Within r2SCAN+rVV10, a surface In atom (bonded to 5 O; 1.5 Å below the adsorbate-free surface's top heavy atom) beside the adsorbed product of the step O-InMe2* + H2O → O-InMe(OH)* + CH4 (earlier: InMe3 binds at O-H and loses Me as CH4) on surface-hydroxylated bixbyite-structured In2O3(111) bearing 3.4 bridge-bonded OH per nm² (surface coverage 0.56 nm⁻²) (remark: the product may have lower forms) is found to have a shortest In-O bond distance of 2.09 Å and a d_max(In–O) of 2.28 Å.